barium bismuth antimonide (Ba2BiSb2) (P4/mbm) by r²SCAN+rVV10 => modulus of the bismuth nuclear quadrupole coupling e²Qq/h 1129 MHz, highest Bi NQR frequency 188 MHz, EFG Vzz (Sb) -39.8 ×10²¹ V/m², quadrupole asymmetry parameter for antimony 0.45, modulus of the antimony nuclear quadrupole coupling e²Qq/h 522 MHz, highest Sb NQR frequency 151 MHz
europium zirconium iodide (EuZrI6) (C2/c) by r²SCAN+rVV10 => modulus of the zirconium nuclear quadrupole coupling e²Qq/h 5.18 MHz, highest Zr NQR frequency 1.46 MHz
Ti3Mo2In intermetallic (P4/mmm) by r2SCAN => modulus of the indium nuclear quadrupole coupling e²Qq/h 184 MHz, highest In NQR frequency 30.7 MHz
scandium indium sulfide (ScInS2) (P63/mmc) by r2SCAN => modulus of the indium nuclear quadrupole coupling e²Qq/h 54.6 MHz, highest In NQR frequency 9.10 MHz, EFG Vzz (S) 1.68 ×10²¹ V/m², quadrupole asymmetry parameter for sulfur 0.00, modulus of the sulfur nuclear quadrupole coupling e²Qq/h 2.81 MHz, highest S NQR frequency 1.41 MHz
LaNi4In6 intermetallic (I-42m) by r2SCAN => modulus of the nickel nuclear quadrupole coupling e²Qq/h 7.88 MHz, highest Ni NQR frequency 4.37 MHz
Nb2AuAl3 intermetallic (P63/mmc) by r2SCAN => modulus of the aluminum nuclear quadrupole coupling e²Qq/h 0.963 MHz, highest Al NQR frequency 0.277 MHz
KNaCd3O4 (Cm) by r2SCAN => modulus of the sodium nuclear quadrupole coupling e²Qq/h 4.08 MHz, highest Na NQR frequency 2.29 MHz
manganese tantalum oxide (MnTaO5) (Pnma) by r²SCAN+U => modulus of the tantalum nuclear quadrupole coupling e²Qq/h 305 MHz, highest Ta NQR frequency 60.6 MHz
Ti2Pd2InGa (P-6m2) by r2SCAN => modulus of the indium nuclear quadrupole coupling e²Qq/h 270 MHz, highest In NQR frequency 44.9 MHz, EFG Vzz (Ga) 7.87 ×10²¹ V/m², quadrupole asymmetry parameter for gallium 0.04, modulus of the gallium nuclear quadrupole coupling e²Qq/h 32.5 MHz, highest Ga NQR frequency 16.3 MHz
Fr2TeBr4Cl2 (I4/mmm) by r²SCAN+rVV10 => modulus of the bromine nuclear quadrupole coupling e²Qq/h 274 MHz, highest Br NQR frequency 137 MHz, EFG Vzz (Cl) 16.4 ×10²¹ V/m², quadrupole asymmetry parameter for chlorine 0.00, modulus of the chlorine nuclear quadrupole coupling e²Qq/h 32.4 MHz, highest Cl NQR frequency 16.2 MHz
MnBC5O5Cl2 (Fdd2) by r²SCAN+U+rVV10 => modulus of the boron nuclear quadrupole coupling e²Qq/h 2.85 MHz, highest B NQR frequency 1.50 MHz, EFG Vzz (Cl) 18.9 ×10²¹ V/m², quadrupole asymmetry parameter for chlorine 0.63, modulus of the chlorine nuclear quadrupole coupling e²Qq/h 37.3 MHz, highest Cl NQR frequency 19.9 MHz
scandium zirconium iron antimonide (Sc3Zr3FeSb2) (P-62m) by r2SCAN => modulus of the zirconium nuclear quadrupole coupling e²Qq/h 11.5 MHz, highest Zr NQR frequency 3.17 MHz, EFG Vzz (Fe) 3.61 ×10²¹ V/m², quadrupole asymmetry parameter for iron 0.00, EFG Vzz (Sb) 0.39 ×10²¹ V/m², quadrupole asymmetry parameter for antimony 0.00
magnesium nickel oxide (MgNiO3) (R-3) by r²SCAN+U => modulus of the nickel nuclear quadrupole coupling e²Qq/h 1.43 MHz, highest Ni NQR frequency 0.716 MHz, EFG Vzz (O) -12.4 ×10²¹ V/m², quadrupole asymmetry parameter for oxygen 0.39, modulus of the oxygen nuclear quadrupole coupling e²Qq/h 7.66 MHz, highest O NQR frequency 2.24 MHz
KMnCrF6 (P-31c) by r²SCAN+U => modulus of the manganese nuclear quadrupole coupling e²Qq/h 22.6 MHz, highest Mn NQR frequency 6.77 MHz, EFG Vzz (Cr) 0.53 ×10²¹ V/m², quadrupole asymmetry parameter for chromium 0.00, modulus of the chromium nuclear quadrupole coupling e²Qq/h 1.92 MHz, highest Cr NQR frequency 0.961 MHz
Cs3Sb2I6Br3 (P-3m1) by r²SCAN+rVV10 => modulus of the iodine nuclear quadrupole coupling e²Qq/h 852 MHz, highest I NQR frequency 255 MHz, EFG Vzz (Br) 27.7 ×10²¹ V/m², quadrupole asymmetry parameter for bromine 0.01, modulus of the bromine nuclear quadrupole coupling e²Qq/h 207 MHz, highest Br NQR frequency 103 MHz
Ag2SeO4 (silver selenate) (I-42m) by r2SCAN => modulus of the oxygen nuclear quadrupole coupling e²Qq/h 10.5 MHz, highest O NQR frequency 3.07 MHz
rubidium strontium yttrium chloride (RbSrYCl6) (P-31c) by r²SCAN+rVV10 => modulus of the strontium nuclear quadrupole coupling e²Qq/h 16.7 MHz, highest Sr NQR frequency 2.79 MHz, EFG Vzz (Y) 0.25 ×10²¹ V/m², quadrupole asymmetry parameter for yttrium 0.00, EFG Vzz (Cl) 3.09 ×10²¹ V/m², quadrupole asymmetry parameter for chlorine 0.83
CaScAu4Zn2 intermetallic (R-3m) by r2SCAN => modulus of the scandium nuclear quadrupole coupling e²Qq/h 3.04 MHz, highest Sc NQR frequency 0.652 MHz, EFG Vzz (Zn) 4.64 ×10²¹ V/m², quadrupole asymmetry parameter for zinc 0.00, modulus of the zinc nuclear quadrupole coupling e²Qq/h 13.7 MHz, highest Zn NQR frequency 4.11 MHz
potassium chromium selenide (KCrSe2) (R-3m) by r2SCAN => modulus of the chromium nuclear quadrupole coupling e²Qq/h 3.24 MHz, highest Cr NQR frequency 1.62 MHz, EFG Vzz (Se) -4.25 ×10²¹ V/m², quadrupole asymmetry parameter for selenium 0.00
tantalum niobium tungsten selenide (TaNb2WSe8) (Imm2) by r²SCAN+rVV10 => modulus of the niobium nuclear quadrupole coupling e²Qq/h 59.1 MHz, highest Nb NQR frequency 9.85 MHz, EFG Vzz (W) -17.4 ×10²¹ V/m², quadrupole asymmetry parameter for tungsten 0.02
EuTiO3 (I4/mcm) by r2SCAN => modulus of the titanium nuclear quadrupole coupling e²Qq/h 0.872 MHz, highest Ti NQR frequency 0.187 MHz
lithium thallium strontium iodide (LiTl2SrI5) (Cmc21) by r²SCAN+rVV10 => modulus of the strontium nuclear quadrupole coupling e²Qq/h 8.59 MHz, highest Sr NQR frequency 1.34 MHz
ScMoNi6 intermetallic (Pmm2) by r2SCAN => modulus of the molybdenum nuclear quadrupole coupling e²Qq/h 1.66 MHz, highest Mo NQR frequency 0.476 MHz
rubidium lithium neptunium sulfide (RbLiNpS3) (Cmcm) by r²SCAN+rVV10 => modulus of the lithium nuclear quadrupole coupling e²Qq/h 0.055 MHz, highest Li NQR frequency 0.031 MHz